Calculated properties

compound  space group  method  formation energy [eV/atom]
Ti$_{3}$Pt$_{3}$GeSi$_{2}$  Imm2  BEEF-vdW  -0.82